First-principles data

DFT (PBE) predicts that hcp Ru (P63/mmc) has a density of states within about 0.2 eV of the Fermi level of 0.814 states/eV per atom and a mean Fermi velocity of 6.848 10⁵ m/s.

DFT (PBEsol) gives MnAs (Fm-3m) a density of states within about 0.2 eV of the Fermi level of 0.633 states/eV per atom, a mean Fermi velocity of 6.250 10⁵ m/s, a spin polarisation near the Fermi level of -12.66 %, a largest spin moment on one atom of 3.360 μB and an energy relative to the Pnma structure of 309.8 meV/atom. When MnAs (NiAs type, P63/mmc) is measured, the ordered moment is 3.4 μB (for Mn).

SCAN gives HfTi2MoN4 (P3m1) a density of states within about 0.2 eV of the Fermi level of 0.546 states/eV per atom.

WC gives ordered Ta0.5Nb0.5N (P-6m2) (under uniaxial strain of +3.6% in the [1-100] direction) a density of states within about 0.2 eV of the Fermi level of 0.079 states/eV per atom, an energy relative to the unstrained cell of 23.06 meV/atom and a uniaxial stress, positive in tension of 18.86 GPa.